compound, symmetry, case, functional, remark, result
MnPt8, I4/mmm, -, HISS, -, density of states within about 0.2 eV of the Fermi energy 0.408 states/eV per atom; spin polarization near the Fermi level -16.46 %; max. atomic spin moment ms 4.386 μ_B
PdCuIn2, P4/mmm, -, PBEsol, -, C13 108.0 GPa; C33 138.3 GPa; C44 51.75 GPa; isotropically averaged Drude plasma energy 6.933 eV; Drude ħω_p (ab-plane component) 6.945 eV; Drude ħω_p (c-axis component) 6.910 eV
SrAl2C2, P-3m1, (0001) in-plane biaxial strain of +2.4%, WC, -, average volume per atom 14.7 Å3/atom
scandium(III) telluride (Sc2Te3), P2_1/m, -, PBEsol, -, bulk elastic modulus 35 GPa
Zr2VMn, R-3m, -, SevenNet-l3i5 (machine-learned potential), -, G_Hill 17.09 GPa; VRH-averaged elastic modulus E 48.95 GPa; highest Γ-point phonon frequency of the simulation cell 193.4 1/cm; Voigt-Reuss-Hill Poisson ratio ν_VRH 0.432; longitudinal sound velocity vl (polycrystalline) 4.631 km s⁻¹; vt (polycrystal) 1.601 km s⁻¹
K2HfCl2I4, C2/m, -, HSE06, -, calculated smallest direct gap 3.025 eV
Sr2FeCuO6, R-3, in the unit cell of Sr2FeAuO6, rev-vdW-DF2, -, calculated band gap 0.00 eV
Mn7Al2, P-3m1, -, r2SCAN, doubtful, density of states within about 0.2 eV of the Fermi energy 0.658 states/eV per atom; spin polarization near the Fermi level 9.18 %; max. atomic spin moment ms 3.668 μ_B
InGa5N6, P3m1, -, PBEsol, -, lowest zone-center optical phonon frequency (negative if imaginary) 61.14 1/cm
TlInCd2F4Cl2, I4mm, at a pressure of 4 GPa, HSE06, -, calculated smallest direct gap 3.300 eV
BaCaAuAs, F-43m, -, WC, -, average electron effective mass 0.11 m₀
AgTeO, P1, (001) in-plane biaxial strain of -1%, PBEsol, -, strain energy 0.494 meV per atom; average in-plane stress (σxx + σyy)/2 (tensile > 0) -0.424 GPa